1. gas-phase reaction W(CO)5(NCMe) → W(CO)4(NCMe) + CO, NCMe: acetonitrile: a collision-limit estimate on r2SCAN-D4//PBE0-D3(BJ) (remark: not checked against measurements) common logarithm of an upper bound on the high-pressure-limit rate constant in s⁻¹ at 200 °C -1.5, common logarithm of an upper bound on the high-pressure-limit rate constant in s⁻¹ at 300 °C 2.2, common logarithm of an upper bound on the high-pressure-limit rate constant in s⁻¹ at 400 °C 4.7
2. gas-phase oxidative addition Cu(hfac) + Si2H6 → Cu(SiH3)2(hfac), hfac: hexafluoroacetylacetonate: ωB97X-D3(BJ) (remark: the bond is only partly broken in the product) S(products) − S(reactants) at 298 K and 1 bar -151.2 J/(mol K), ΔZPE of reaction 5.2 kJ/mol
3. (101)-oriented α-cristobalite SiO2 with 4.9 single surface silanol groups per square nanometer, etch step (*O)3Ti(OH) + HCl(g) → (*O)3TiCl + H2O(g) (HCl replacing OH; Ti in place of the reacting Si atom), 1.63 nm² cell: RPBE//r2SCAN+rVV10 (remark: r2SCAN+rVV10 missed its lab check on barriers; a higher saddle may lie on the way; the saddle covers only a later part of the step) kinetic barrier from the starting point of the reaction pathway 0.16 eV, ΔE‡ measured from the separated reactants -0.24 eV, overall E_a (max. rise from any state to a later one, incl. desorption) 0.30 eV
4. Rh2O3 (space group Pbcn): r2SCAN+rVV10//rev-vdW-DF2 (remark: not checked against measurements) G_f at 200 °C vs. solid Rh and O2 gas at 1 bar (harmonic) -0.646 eV per atom, G_f at 300 °C vs. solid Rh and O2 gas at 1 bar (harmonic) -0.586 eV per atom, G_f at 400 °C vs. solid Rh and O2 gas at 1 bar (harmonic) -0.527 eV per atom
5. low-density amorphous structure of InGaZnO4 at 5.53 grams per cubic centimetre, Zn atom (neighbours O at 1.94, 1.94 and 2.09 Å; H at 1.62 Å; nearest metal Zn at 2.85 Å; 1.62 Å from the defect) at interstitial H (charge -1; as H on metal; nearest metals Zn at 1.6 Å, Zn at 1.7 Å, In at 3.2 Å, In at 3.4 Å and Zn at 3.4 Å): LAK ΔSCF on r2SCAN geometries (remark: not checked against measurements; a learned potential made the glass; usually not the lowest form at this charge; without the cell's charged background, about 0.2 eV higher per unit of positive charge) ΔBE(Zn 2p) relative to the Zn mean in the defect-free film 0.17 eV
6. adsorbed Al(C2H5)Cl2 on Al-terminated Al3Ta(110): detailed balance with unit sticking on optB88-vdW//rev-vdW-DF2 (remark: the same calculation in rev-vdW-DF2 missed its lab check on binding energies) log₁₀ of the desorption rate coefficient in s⁻¹ at 200 °C -3.5, log₁₀ of the desorption rate coefficient in s⁻¹ at 300 °C 0.1, log₁₀ of the desorption rate coefficient in s⁻¹ at 400 °C 2.7
7. Si, Fe-In pair (Fe_i–In_Si), charge +1, spin 2, about Cs symmetry, nucleus: Si with 4 Si at 2.35 to 2.40 Å and 1 Fe at 2.74 Å, 2.74 Å from the atom with the most spin, mean of 2 alike: PBEsol on HSE06 geometries (remark: another electronic state than HSE06's; not a gapped ground state in this method; the isotropic part lacks core polarization) ²⁹Si isotropic hyperfine coupling constant -3.45 MHz, anisotropic ²⁹Si hyperfine constant b (A∥ = a + 2b) -0.75 MHz
8. reaction chd* → cyclo[CH2CHCHCHCHCH]* + H* on Al-terminated Al3Ti(110), chd: 1,3-cyclohexadiene: harmonic transition-state theory on r2SCAN+rVV10//rev-vdW-DF2 (remark: the same calculation in rev-vdW-DF2 missed its lab check on barriers) log10 of the forward rate constant in s⁻¹ at 200 °C 4.9, log10 of the forward rate constant in s⁻¹ at 300 °C 6.4, log10 of the forward rate constant in s⁻¹ at 400 °C 7.4, log10 of the backward rate constant in site⁻¹ s⁻¹ at 300 °C and unit coverages 6.5, log10 of the reactive sticking coefficient at 300 °C -4.0